ordered Hf0.5Ti0.5O2 (I4_1/a) by r²SCAN → h⁺ polaron eff. mass 4.7 m0
Bi2Se2S (Pnma) by r2SCAN+rVV10 and r2SCAN → h⁺ polaron eff. mass 1.0 m0
NH3 (azane) (P2_13) by r2SCAN+rVV10 and r2SCAN → h⁺ polaron eff. mass 18 m0
Sr2SiSe2S2 (P2_1/m) by r2SCAN+rVV10 and r2SCAN → h⁺ polaron eff. mass 1.8 m0
Na2Sb4O7 (C2/c) by r²SCAN → h⁺ polaron eff. mass 6.7 m0
AgGaSeS (Cc) by r²SCAN → h⁺ polaron eff. mass 0.58 m0
Y2SnTe4 (C2/m) by r2SCAN+rVV10 and r2SCAN → h⁺ polaron eff. mass 0.85 m0
Zn2VO3(PO4) (Cm) by r²SCAN → h⁺ polaron eff. mass 5.4 m0
ordered Cd0.5Zn0.5S (I-42d) by r²SCAN → h⁺ polaron eff. mass 1.1 m0
MgSnN2 (magnesium tin nitride) (Pna2_1) by r²SCAN → h⁺ polaron eff. mass 1.7 m0
MgBe2Te3 (Cc) by r2SCAN+rVV10 and r2SCAN → h⁺ polaron eff. mass 0.60 m0
Ag2In2SeS3 (C2) by r2SCAN+rVV10 and r2SCAN → h⁺ polaron eff. mass 0.55 m0